Simulation summary

compound  space group  functional  interband ε2 (0.5 eV)  interband ε2 (0.75 eV)  interband ε2 (1 eV)  interband ε2 (1.25 eV)  interband ε2 (1.5 eV)  interband ε2 (2 eV)
Ba4Nb4O11  P4/mmm, No. 123  DFT-r2SCAN  16  33  17  6.9  3.0  1.3